Simulation summary

Q: What does r2SCAN meta-GGA give for Cu2NiSiSe4 (space group Fmm2)?
A: The mean net atomic charge of Cu from Bader analysis is 0.44 e, the mean net atomic charge of Ni from Bader analysis is 0.62 e, the mean net atomic charge of Si from Bader analysis is 2.06 e and the mean net atomic charge of Se from Bader analysis is -0.89 e.

Task: estimate the r2SCAN meta-GGA result for Y3ZnGe2 (space group Pnma).
Answer: mean net atomic charge of Y from Bader analysis 1.54 e, mean net atomic charge of Zn from Bader analysis -0.82 e and mean net atomic charge of Ge from Bader analysis -1.90 e

Task: estimate the r2SCAN meta-GGA result for Ac2MgSnO6 (space group P21/c).
Answer: mean net atomic charge of Mg from Bader analysis 1.76 e, mean net atomic charge of Ac from Bader analysis 2.27 e, mean net atomic charge of Sn from Bader analysis 2.51 e and mean net atomic charge of O from Bader analysis -1.47 e

Q: What does r2SCAN meta-GGA give for Sr2Pt4InGe3 (space group P-4m2)?
A: The mean net atomic charge of Sr from Bader analysis is 1.44 e, the mean net atomic charge of Pt from Bader analysis is -1.07 e, the mean net atomic charge of In from Bader analysis is 0.60 e and the mean net atomic charge of Ge from Bader analysis is 0.27 e.

Task: estimate the r2SCAN meta-GGA result for BaRhCu (space group P-6m2).
Answer: mean net atomic charge of Ba from Bader analysis 1.22 e, mean net atomic charge of Rh from Bader analysis -0.89 e and mean net atomic charge of Cu from Bader analysis -0.33 e

Task: estimate the r2SCAN+rVV10 result for TlAuCl3 (space group C2/m).
Answer: mean net atomic charge of Tl from Bader analysis 0.78 e, mean net atomic charge of Au from Bader analysis 0.56 e and mean net atomic charge of Cl from Bader analysis -0.45 e

Task: estimate the r2SCAN meta-GGA result for Zr5Ir6Zn (space group Immm).
Answer: mean net atomic charge of Zr from Bader analysis 1.73 e, mean net atomic charge of Ir from Bader analysis -1.50 e and mean net atomic charge of Zn from Bader analysis 0.38 e

Q: What does r2SCAN meta-GGA give for LaNiRhSbP (space group P4/nmm)?
A: The mean net atomic charge of La from Bader analysis is 1.58 e, the mean net atomic charge of Ni from Bader analysis is -0.29 e, the mean net atomic charge of Rh from Bader analysis is -0.48 e, the mean net atomic charge of Sb from Bader analysis is -0.40 e and the mean net atomic charge of P from Bader analysis is -0.41 e.

Task: estimate the r2SCAN meta-GGA result for Ta6W3Ru (space group P21/m).
Answer: mean net atomic charge of Ta from Bader analysis 0.60 e, mean net atomic charge of W from Bader analysis -0.75 e and mean net atomic charge of Ru from Bader analysis -1.33 e

Q: What does r2SCAN meta-GGA give for Li6Ge2O7 (space group P21/c)?
A: The mean net atomic charge of Li from Bader analysis is 0.89 e, the mean net atomic charge of Ge from Bader analysis is 2.41 e and the mean net atomic charge of O from Bader analysis is -1.45 e.

Task: estimate the r2SCAN meta-GGA result for Tm2Al3Si2 (space group C2/m).
Answer: mean net atomic charge of Tm from Bader analysis 1.39 e, mean net atomic charge of Al from Bader analysis 0.34 e and mean net atomic charge of Si from Bader analysis -1.90 e

Task: estimate the r2SCAN meta-GGA result for SrCuIrO6 (space group C2).
Answer: mean net atomic charge of Sr from Bader analysis 1.71 e, mean net atomic charge of Cu from Bader analysis 1.38 e, mean net atomic charge of Ir from Bader analysis 2.41 e and mean net atomic charge of O from Bader analysis -0.92 e

Task: estimate the r2SCAN meta-GGA result for BaAu2Ga (space group Pmmn).
Answer: mean net atomic charge of Ba from Bader analysis 1.34 e, mean net atomic charge of Au from Bader analysis -0.82 e and mean net atomic charge of Ga from Bader analysis 0.29 e

Q: What does r2SCAN meta-GGA give for Zr5Co3 (space group P63/mcm)?
A: The mean net atomic charge of Zr from Bader analysis is 1.08 e and the mean net atomic charge of Co from Bader analysis is -1.80 e.

Task: estimate the r2SCAN+U+rVV10 result for Sn2VF6 (space group C2/m).
Answer: mean net atomic charge of Sn from Bader analysis 1.61 e, mean net atomic charge of V from Bader analysis 1.62 e and mean net atomic charge of F from Bader analysis -0.81 e

Task: estimate the r2SCAN meta-GGA result for Nb4Ru5Ir4 (space group I4/m).
Answer: mean net atomic charge of Nb from Bader analysis 1.36 e, mean net atomic charge of Ru from Bader analysis -0.46 e and mean net atomic charge of Ir from Bader analysis -0.78 e

Q: What does r2SCAN+U give for InCrF4 (space group C2/c)?
A: The mean net atomic charge of In from Bader analysis is 0.94 e, the mean net atomic charge of Cr from Bader analysis is 2.08 e and the mean net atomic charge of F from Bader analysis is -0.75 e.

Q: What does r2SCAN meta-GGA give for Hf2Ir3Si (space group R-3m)?
A: The mean net atomic charge of Hf from Bader analysis is 1.75 e, the mean net atomic charge of Ir from Bader analysis is -1.44 e and the mean net atomic charge of Si from Bader analysis is 0.83 e.

Q: What does r2SCAN+rVV10 give for NaLiPaCl6 (space group P-31c)?
A: The mean net atomic charge of Na from Bader analysis is 0.89 e, the mean net atomic charge of Li from Bader analysis is 0.91 e, the mean net atomic charge of Pa from Bader analysis is 2.51 e and the mean net atomic charge of Cl from Bader analysis is -0.72 e.

Q: What does r2SCAN meta-GGA give for La3NiGe2 (space group Pnma)?
A: The mean net atomic charge of La from Bader analysis is 1.31 e, the mean net atomic charge of Ni from Bader analysis is -0.79 e and the mean net atomic charge of Ge from Bader analysis is -1.57 e.

Task: estimate the r2SCAN meta-GGA result for La3Fe7B2 (space group R-3m).
Answer: mean net atomic charge of La from Bader analysis 1.07 e, mean net atomic charge of Fe from Bader analysis -0.18 e and mean net atomic charge of B from Bader analysis -0.97 e

Task: estimate the r2SCAN+rVV10 result for RbBaPTe4 (space group P21/m).
Answer: mean net atomic charge of Rb from Bader analysis 0.81 e, mean net atomic charge of Ba from Bader analysis 1.42 e, mean net atomic charge of P from Bader analysis -0.21 e and mean net atomic charge of Te from Bader analysis -0.50 e

Q: What does r2SCAN meta-GGA give for BaAu2Zn2 (space group I4/mmm)?
A: The mean net atomic charge of Ba from Bader analysis is 1.34 e, the mean net atomic charge of Au from Bader analysis is -0.98 e and the mean net atomic charge of Zn from Bader analysis is 0.31 e.

Task: estimate the r2SCAN meta-GGA result for Ba2Mg3AgSn4 (space group P-4m2).
Answer: mean net atomic charge of Ba from Bader analysis 1.23 e, mean net atomic charge of Mg from Bader analysis 1.42 e, mean net atomic charge of Ag from Bader analysis -0.48 e and mean net atomic charge of Sn from Bader analysis -1.56 e

Q: What does r2SCAN+rVV10 give for Ba6As3P (space group P21/c)?
A: The mean net atomic charge of Ba from Bader analysis is 1.27 e, the mean net atomic charge of As from Bader analysis is -1.90 e and the mean net atomic charge of P from Bader analysis is -1.92 e.

Q: What does r2SCAN meta-GGA give for CaRu2O6 (space group P-31m)?
A: The mean net atomic charge of Ca from Bader analysis is 1.67 e, the mean net atomic charge of Ru from Bader analysis is 2.13 e and the mean net atomic charge of O from Bader analysis is -0.99 e.

Q: What does r2SCAN meta-GGA give for In3Ga8Sn3 (space group Immm)?
A: The mean net atomic charge of In from Bader analysis is 0.28 e, the mean net atomic charge of Ga from Bader analysis is -0.10 e and the mean net atomic charge of Sn from Bader analysis is -0.01 e.

Task: estimate the r2SCAN+rVV10 result for Ba2Ag3ZnSb4 (space group P-4m2).
Answer: mean net atomic charge of Ba from Bader analysis 1.32 e, mean net atomic charge of Ag from Bader analysis -0.26 e, mean net atomic charge of Zn from Bader analysis 0.26 e and mean net atomic charge of Sb from Bader analysis -0.54 e

Q: What does r2SCAN meta-GGA give for LaRhHg (space group Cmcm)?
A: The mean net atomic charge of La from Bader analysis is 1.44 e, the mean net atomic charge of Rh from Bader analysis is -1.01 e and the mean net atomic charge of Hg from Bader analysis is -0.42 e.

Q: What does r2SCAN meta-GGA give for NbRh5Si (space group P4/mmm)?
A: The mean net atomic charge of Nb from Bader analysis is 1.51 e, the mean net atomic charge of Rh from Bader analysis is -0.49 e and the mean net atomic charge of Si from Bader analysis is 0.96 e.

Task: estimate the r2SCAN+rVV10 result for SrLaSbTe (space group R3m).
Answer: mean net atomic charge of Sr from Bader analysis 1.45 e, mean net atomic charge of La from Bader analysis 1.66 e, mean net atomic charge of Sb from Bader analysis -1.73 e and mean net atomic charge of Te from Bader analysis -1.38 e

Task: estimate the r2SCAN meta-GGA result for Zr2CoRh (space group Pmn21).
Answer: mean net atomic charge of Zr from Bader analysis 1.47 e, mean net atomic charge of Co from Bader analysis -1.17 e and mean net atomic charge of Rh from Bader analysis -1.76 e